First-principles data

Crystal & Symmetry & System & Functional & Remark & Result \\
\hline
Ag2SnSe2Te & Cmc21 & (010) surface, 11.3 Å film & PBEsol & - & γ$_{surf}$ 0.2 J/m^2 \\
Y5AuTe4 (yttrium gold telluride) & - & (001)-oriented film, slab thickness of about 9 Å, indexed in the ordered cell, Y atoms nearest the surface replaced with Sc & PBEsol & - & average nearest-neighbour interatomic distance 2.836 Å; vertical height h between the lowest and highest atoms 6.272 Å; shortest interatomic distance between a substituted site and the remainder of the film 2.610 Å \\
VFe4Ga3 & I4/mmm & Zn substituting for Ga (site 2 of 2), 1 in 15 & r2SCAN & doubtful: it includes the strain energy of another functional's geometry & substitutional energy 0.2 eV \\
tetragonal V$_5$Se$_4$ & I4/m & (1 1 0) surface plane, slab thickness = 6.5 Å & r2SCAN & doubtful & magnetization M 0.5 Bohr magnetons per atom \\